Computed values

We ran DFT-r2SCAN on tetragonal YbCoSi3 (space group I4mm, #107) and found that its formation energy is -0.56 eV per atom.
When rhombohedral K2ZnGaH2 (space group R3m, #160) is calculated with DFT-r2SCAN, the density is 2.74 g/cm³, the energy above competing phases is 111 meV/atom, the cohesive energy is 1.94 eV/atom and the states at Fermi level is 0.27 per eV per atom.
When tetragonal Cs2GeBr2F4 (space group I4/mmm, #139) is calculated with DFT-PBEsol, the density is 4.36 g/cm³.
We ran r2SCAN+rVV10 on trigonal NiPo2 (space group P-3m1, #164) and found that its share of sunlight that a flat surface absorbs is 32 %, its plasmonic quality −ε1/ε2 at 633 nm is 0.79 and its reflectance at 633 nm is 72 %.